Simulation summary

Formula & System & Theory & Result \\
\hline
w-AlN & Ru-on-Al substitution, charge 0, spin 1/2, about C1 symmetry, nucleus: Al with 4 N at 1.84 to 1.89 Å, 3.21 Å from the atom with the most spin & r2SCAN on HSE06 geometries & quadrupole coupling eQVzz/h of ²⁷Al -2.38 MHz; net spin on the atom (in its Voronoi cell) 0.016 electrons \\
alpha-Al$_{2}$O$_{3}$ & N–Hf complex (N$_\text{O}$–Hf$_\text{Al}$), charge -1, spin 1/2, about C1 symmetry, nucleus: Al with 6 O at 1.85 to 2.00 Å, 3.46 Å from the atom with the most spin & hybrid DFT (HSE06) & quadrupole coupling eQVzz/h of ²⁷Al -6.13 MHz; field-gradient asymmetry η 0.34; net spin on the atom (in its Voronoi cell) 0.005 electrons; net s spin on the atom (in its PAW sphere) 0.002 electrons; net p spin on the atom (in its PAW sphere) 0.002 electrons; net d spin on the atom (in its PAW sphere) 0.001 electrons \\